Calculated properties

formula  space group  system  functional  result
YPd2Si  Pnma  -  r2SCAN meta-GGA  enthalpy of formation -1.0 eV/atom
Nd5Sb3  P63/mcm  -  r2SCAN meta-GGA  atomic volume 31 Å^3/atom
FeIrO4  Cmmm  -  r2SCAN meta-GGA  enthalpy of formation -1.2 eV/atom
Co2Si3  P63cm  no spin  r2SCAN meta-GGA  mass density 5.44 g/cm³; crystal binding energy relative to isolated atoms 4.99 eV/atom; N(EF) 0.315 per eV per atom
V16NSe15  Cm  -  HSE06 hybrid DFT  calculated band gap 1.3 eV
antiperovskite La3InO  -  (111) slab  r2SCAN+rVV10  specific surface energy 1.2 J/m2
LiCuTe  P4/nmm  -  r2SCAN+rVV10  atomic volume 19 Å^3/atom
BaPb7Zr4Ti4O24  Fmm2  (111) slab  r2SCAN meta-GGA  specific surface energy 1.0 J/m2
Hg5Tl7  C2/m  -  r2SCAN+rVV10  crystal elongation from the Wulff construction 1.02; flatness of the equilibrium crystal shape 1.04; fractional area of the dominant set of symmetry-equivalent faces on the Wulff polyhedron 29 %; surface energy weighted by Wulff facet area fractions 0.469 J/m2; formation energy of a 5-nanometer particle 0.089 eV/atom
LaPtIn  P-62m  (11-20) surface  r2SCAN meta-GGA  specific surface energy 1.1 J/m2
zinc aluminum telluride  I-4  -  r2SCAN+rVV10  enthalpy of formation -0.5 eV/atom
Cd2Si2AsP3  C2  -  r2SCAN meta-GGA  atomic volume 22 Å^3/atom